First-principles data

compound  symmetry  case  method  remark  result
Y2CrN  No. 166  +1.5% biaxial strain in the (0001) plane  PBEsol+SOC  -  net magnetic moment μ 0.92 μB/atom
Nb4Si3GeS4  No. 121  on the lattice of Nb4Si3GeSe4  r²SCAN+D3(BJ)  -  average distance from each atom to its closest neighbor 2.556 Å; mean distance between the sulfur site and the 4 closest atoms 2.648 Å
PdNiCl6  No. 148  -  PBE0  not the ground state  maximum site-projected spin moment 1.650 Bohr magnetons
Ge3C  R-3m  +2.4% biaxial strain in the (0001) plane  DFT (r2SCAN)  -  cell parameter a 3.728 Å; unit-cell edge length c 35.85 Å; theoretical density 5.307 g/cm³; average distance from each atom to its closest neighbor 2.144 Å; shortest C–neighbor distance in the first coordination shell 1.993 Å; longest C bond length in the first coordination shell 2.230 Å
InAl3P2SbAs  Amm2  -  DFT (r2SCAN)  without LO-TO splitting  ω_max(Γ) 387 cm⁻¹
CsTlO2  No. 166  -  M05  -  theoretical band gap 3.31 eV
wurtzite beryllium sulfide  No. 186  -  PET-OMAD-S (machine-learned potential)  -  volume 14.2 A^3/atom
Ba2AlVO6  No. 225  -  PET-MAD-S 1.6 (machine-learned potential)  -  v_L (polycrystal) 7.288 km/s; polycrystalline shear wave velocity 4.323 km/s; elastic-constant Debye temperature T_D 624.5 K